compound  symmetry  system  functional  result
Bi2CdO2Se2  P42/nmc  -  r2SCAN+rVV10  magnetic moment per atom 0.0 μ_B/atom
YSc2N3  P-3m1  (10-12) surface  r2SCAN  valence band maximum below the vacuum level 3.5 eV
Hf2N4Zr  C2/m  temperature: 300  r2SCAN  r2SCAN-BTE phonon thermal conductivity at room temperature, maximised over all directions 16.76 W/m·K; isotopically pure average lattice thermal conductivity at room temperature (r2SCAN, BTE) 12.42 W/m·K; Γ_4ph/Γ_total of heat-carrying phonons at room temperature (r2SCAN, BTE) 5.3 %; phonon mean free path at 50% cumulative lattice thermal conductivity at room temperature (BTE, r2SCAN) 42.0 nm; lattice thermal conductivity along the a axis at room temperature from the Boltzmann transport equation with r2SCAN 9.16 W/m·K; b-axis lattice thermal conductivity at room temperature from the Boltzmann transport equation with r2SCAN 16.76 W/m·K
As2Ni3O8  Cmce  -  Boltzmann equation in r2SCAN+U  mean fractional phonon linewidth ⟨Γ/ω⟩ at room temperature from r²SCAN+U 1.3 %